Simulation summary

crystal; case; method; remark; result
surface reaction CH3CH(CH3)OH_ads → CH3CH(CH2)OH_ads + H_ads on single-crystal Pt(111); -; rev-vdW-DF2; this method missed its lab check; "activation barrier relative to the adsorbed reactant 0.80 eV; transition-state level on the energy profile, with the gas-phase reactant as zero 0.06 eV"
the reaction BF2* → BF* + F* on Ir(100); -; r2SCAN+rVV10//rev-vdW-DF2; the same calculation in rev-vdW-DF2 missed its lab check; activation barrier relative to the adsorbed reactant 0.70 eV
step Mo((CH3)3CN)2(N(CH3)2)2* ⟶ Mo(CH3C(CH2)(CH3)N)((CH3)3CN)(N(CH3)2)2* + H* over Mo(110) bearing 9.1 × 10¹⁴ CO cm⁻²; 1.75 nm² cell; r2SCAN+rVV10//rev-vdW-DF2; "the same calculation in rev-vdW-DF2 missed its lab check on clean surfaces' barriers; the barrier may be far too high, as the path may not begin at the reactant's lowest pose"; "activation barrier relative to the adsorbed reactant 1.57 eV; transition-state level on the energy profile, with the gas-phase reactant as zero 0.12 eV"
CH3CCHCCH3* → CH3CCHCCH2* + H* on Al/Cu-terminated θ-CuAl2(101); -; RPBE//rev-vdW-DF2; the surface itself rearranges; activation barrier relative to the adsorbed reactant 1.09 eV
the reaction SiH2Cl2* → SiHCl2* + H* on Si-terminated tetragonal WSi2(112) precovered with 9.6 CO per nm²; 1.24 nm² cell; r2SCAN+rVV10//rev-vdW-DF2; "the same calculation in rev-vdW-DF2 missed its lab check on clean surfaces' barriers; the surface itself rearranges; the layer rearranges into a lower form than its reference; the layer has a lower arrangement that the search missed; counts from the reactant's rearranged layer; the top may be too high, as its layer is in a higher form than the reactant's; the search may have missed a lower arrangement of the layer; may include a further rebuilding of the surface; the layer is metastable; only an estimate, as no saddle converged"; activation barrier relative to the adsorbed reactant 1.74 eV
decomposition of surface-bound RuF5 to surface-bound RuF4 and F on Ru(0001) with 15.7 coadsorbed Zn atoms per nm²; 1.02 nm² cell; RPBE//rev-vdW-DF2; "an adsorbed state may be short-lived; it may split as it lands"; activation barrier relative to the adsorbed reactant 0.37 eV
the reaction CHCN* → CH* + CN* on Al/Cu-terminated η2-CuAl(001) (axes b < c < a); -; rev-vdW-DF2; this method missed its lab check; activation barrier relative to the adsorbed reactant 2.12 eV
bond-breaking step that turns adsorbed AlH(CH3)Cl into adsorbed Al(CH3)Cl plus hydrogen adatom on Al/Ru-terminated RuAl(110); -; RPBE//rev-vdW-DF2; -; "activation barrier relative to the adsorbed reactant 0.03 eV; transition-state level on the energy profile, with the gas-phase reactant as zero -2.08 eV"
elementary step Rh(CH2CHCH2)(CO)2* → Rh(CH2CHCH2)(CO)* + CO* on Rh(211) at an O precoverage of 7.5 nm⁻²; 1.07 nm² cell; r2SCAN+rVV10//rev-vdW-DF2; "the same calculation in rev-vdW-DF2 missed its lab check on clean surfaces' barriers; the layer rearranges into a higher form than its reference, and a lower one may exist; the slab's lower magnetic state isn't used"; "activation barrier relative to the adsorbed reactant 0.42 eV; transition-state level on the energy profile, with the gas-phase reactant as zero -2.59 eV"
the reaction SiFCH3* → CH3* + SiF* on Ni/Si-terminated NiSi(010) (axes b < a < c); -; r2SCAN+rVV10//rev-vdW-DF2; the same calculation in rev-vdW-DF2 missed its lab check; activation barrier relative to the adsorbed reactant 0.54 eV
SiH3N(CH3)2* → SiH2N(CH3)2* + H* on CoSi2(111), Si-terminated, 0.7 iPr-DAD nm⁻² precoverage; 1.49 nm² cell, iPr-dad: 1,4-diisopropyl-1,4-diazabutadiene; RPBE//rev-vdW-DF2; "it may split as it lands; the saddle is mainly another motion than the bond's breaking; the reactant is unbound in this method, so this means little"; activation barrier relative to the adsorbed reactant 0.48 eV
reaction dmap* → CH3N(CH3)CH2C(CH3)O* + H* on Ni-terminated δ-Ni2Si(100) (axes b < a < c) precovered with 15.3 Si per nm²; 1.05 nm² cell, dmap: 1-dimethylamino-2-propoxide; optB88-vdW//rev-vdW-DF2; "the same calculation in rev-vdW-DF2 missed its lab check on clean surfaces' barriers; a structure isn't fully relaxed"; "activation barrier relative to the adsorbed reactant 2.09 eV; coverage-induced shift of the transition-state energy from its clean-surface value, both relative to the gas phase 0.85 eV"
CCHCHCHC* → CHCHCHC* + C* on the Mo/Si-terminated (110) facet of tetragonal MoSi2; -; r2SCAN+rVV10//rev-vdW-DF2; the same calculation in rev-vdW-DF2 missed its lab check; activation barrier relative to the adsorbed reactant 1.18 eV
the reaction Zr(cyclo[C(CH3)CHCCHCH])(MeCp)* → Zr(MeCp)* + cyclo[C(CH3)CHCCHCH]* on Al-terminated D023-ZrAl3(110); -; rev-vdW-DF2; "this method missed its lab check; an adsorbate's ring lies on the surface, and has nearly left its metal; the saddle has no imaginary mode on a rigid slab; the barrier may be too low, as DFT didn't follow the whole path; DFT didn't follow the whole path"; activation barrier relative to the adsorbed reactant 1.15 eV
the reaction SiH2I2* → SiH2I* + I* on Ru/Si-terminated CsCl-type RuSi(110) precovered with 7.2 Cl per nm²; 0.97 nm² cell; r2SCAN+rVV10//rev-vdW-DF2; "the same calculation in rev-vdW-DF2 missed its lab check on clean surfaces' barriers; the layer rearranges into a higher form than its reference, and a lower one may exist; an adsorbed state may be short-lived; the surface itself rearranges; only an estimate, as no saddle converged"; activation barrier relative to the adsorbed reactant 0.48 eV
surface reaction cyclo[CH2CH2CH2CHCH]* → cyclo[CH2CH2CHCHCH]* + H* over the Al-terminated (10-11) plane of Ni2Al3; -; optB88-vdW//rev-vdW-DF2; the same calculation in rev-vdW-DF2 missed its lab check; "activation barrier relative to the adsorbed reactant 0.98 eV; transition-state level on the energy profile, with the gas-phase reactant as zero -0.74 eV"